DFT results

Compound	Space group	Case	Theory	Remark	Result
GeSi2Se6	Ibam	(110) surface, slab: large	the study of adsorption in HSE06+D4 (starting from r2SCAN+rVV10's structures)	-	ΔE_ads(CO) at the HSE06-D4 level -0.16 eV
Tb3Au2In3	P-62m, no. 189	-	r²SCAN	4f moments left out	magnetization M 0.00 μ_B/atom
Ca7Ce8Re8MnH48	F-43m, no. 216	-	r²SCAN	-	calculated density 6.32 g/cc; formation energy with respect to competing phases -4 meV/atom; energy of cohesion 3.66 eV/atom
Zn4Se3S	Pmm2, no. 25	-	r2SCAN+rVV10	-	K0 71 GPa
BiGa24Al7N32	P1, no. 1	-	evGW0	-	computed energy gap 2.45 eV
Lu2MoO6	C2/c, no. 15	-	the study of doping limits (r2SCAN, against HSE06's band edges)	-	n-type Fermi-level pinning position below the conduction band edge 0.00 eV; p-type doping limit above the VBM 1.33 eV; doping limit (lesser of n-type and p-type) 0.00 eV
Sr2Ag2Sn	C2/c, no. 15	-	r²SCAN	-	E_form -0.49 eV/atom
NbBe3	R-3m, no. 166	(0001) facet	r²SCAN	on the NbBe2 side of (0001), next to Be and Nb	dissociation barrier of adsorbed H2 (r2SCAN) 0.16 eV; E_ads(dissociated H2, adjacent fragments, r2SCAN) -1.20 eV; r2SCAN saddle-point energy for H2 dissociation -0.18 eV